Computed values

Formula & Symmetry & Case & Functional & Remark & Result \\
\hline
cubic MoBaO3 & - & uniaxial strain ∥ [111]: -1% & SG4 & without LO-TO splitting & highest zone-center phonon 568 cm-1 \\
GaLiRbCsH6 & P3m1 & - & r²SCAN & - & volume 15.4 Å³/atom \\
In4Al2NSb3As2 & Pm & - & r²SCAN & - & highest zone-centre vibration of the computed cell 491.7 cm⁻¹; energy of mixing from In4Al2NSb5 and In4Al2NAs5 in the Pm structure 1.728 meV/atom \\
yttrium palladium zinc oxide (Y2PdZnO6) & R-3 & - & HSE & - & electron effective mass 1.51 m_e \\